Calculated properties

Calculations on ordered Ta₀.₂Nb₀.₈Ru (space group P2/m) (pressurized to 2.5 GPa) with DFT-LDA yield a density of states within about 0.2 eV of the Fermi energy of 0.664 states/eV per atom.